First-principles data

[r²SCAN] Ga4Co3Li3 [P-3, #147]: crystallographic density Dx = 5.19 g/cm3, ΔE vs. competing phases = 98 meV/atom, cohesive energy of the solid = 3.19 eV/atom, DOS(EF) = 0.29 per eV per atom
[r²SCAN+U] VInO3 [I2_12_12_1, #24]: crystallographic density Dx = 6.04 g/cm3, ΔE vs. competing phases = 33 meV/atom
[r²SCAN+rVV10] SnSb2Te4 [R-3m, #166]: crystallographic density Dx = 6.37 g/cm3, ΔE vs. competing phases = 1 meV/atom, cohesive energy of the solid = 2.90 eV/atom; vs observed: density 6.493 g/cm³ (trigonal, calculated from lattice parameters)
[r²SCAN+rVV10] Al3LaTe6 [Cc, #9]: crystallographic density Dx = 4.53 g/cm3, ΔE vs. competing phases = 53 meV/atom, cohesive energy of the solid = 3.86 eV/atom
[r²SCAN+rVV10] InSi2Sb [P4_12_12, #92]: crystallographic density Dx = 4.55 g/cm3, ΔE vs. competing phases = 210 meV/atom, cohesive energy of the solid = 3.66 eV/atom
[r²SCAN+rVV10] Ir2SiO7 [P1]: crystallographic density Dx = 7.76 g/cm3, ΔE vs. competing phases = 68 meV/atom, cohesive energy of the solid = 5.44 eV/atom, DOS(EF) = 0.32 per eV per atom
[r²SCAN+rVV10] defect chalcopyrite Al2ZnTe4: crystallographic density Dx = 4.91 g/cm3, ΔE vs. competing phases = -24 meV/atom, cohesive energy of the solid = 3.29 eV/atom; vs observed: density 4.9 g/cm³
[r²SCAN] Ca2SiO4 [Pbcm, #57]: crystallographic density Dx = 3.12 g/cm3, ΔE vs. competing phases = 28 meV/atom, cohesive energy of the solid = 6.18 eV/atom; vs observed: Ca2SiO4 (β (larnite), P21/c): density 3.32 g/cm³ (298 K, neutron powder diffraction)
[r²SCAN] GaFeIr2 [Fm-3m, #225]: crystallographic density Dx = 15.47 g/cm3, ΔE vs. competing phases = -23 meV/atom, cohesive energy of the solid = 5.79 eV/atom, DOS(EF) = 0.52 per eV per atom
[r²SCAN+rVV10] LaMg3InAs4 [P2/m]: crystallographic density Dx = 4.45 g/cm3, cohesive energy of the solid = 3.62 eV/atom
[r²SCAN] InAu2LaO4 [P-1, #2], no spin: crystallographic density Dx = 9.55 g/cm3, cohesive energy of the solid = 4.82 eV/atom, DOS(EF) = 0.059 per eV per atom
[r²SCAN+rVV10] Sn2Ga2O5 [C2, #5]: crystallographic density Dx = 5.66 g/cm3, cohesive energy of the solid = 4.71 eV/atom
[r²SCAN+U+rVV10] Co(H2PO2)Cl·H2O [Pbca, #61]: crystallographic density Dx = 2.64 g/cm3, ΔE vs. competing phases = 15 meV/atom
[r²SCAN] HfCaO [Cm, #8]: crystallographic density Dx = 7.77 g/cm3, ΔE vs. competing phases = 49 meV/atom, cohesive energy of the solid = 5.86 eV/atom, DOS(EF) = 0.27 per eV per atom
[r²SCAN] TaSn2Tl2O5 [Cmmm, #65]: crystallographic density Dx = 7.18 g/cm3
[r²SCAN+rVV10] Ga2SiTe5 [Pnnm]: crystallographic density Dx = 5.18 g/cm3, ΔE vs. competing phases = 40 meV/atom, cohesive energy of the solid = 3.16 eV/atom